Simulation summary

| crystal | system | method | remark | optical transition level for charge +1 → 0 above EV of 4H-SiC [eV] | E_rel (q: +1 → 0, after the vertical transition) [eV] | ΔQ (+1/0) [amu^½ Å] |
|---|---|---|---|---|---|---|
| C_Si near the interface of SiO2 with the polar (0001) and (000-1) faces of 4H-SiC | depth 2.3 Å in a-SiO2 from interface 2 with the C face (000-1) of 4H-SiC, site with 4 O neighbours | DFT-HSE06 | one site in one model; one charge is only metastable; includes a wider rearrangement of the stack; this method missed its lab check; includes rebonding | 1.85 | 1.96 | 12.8 |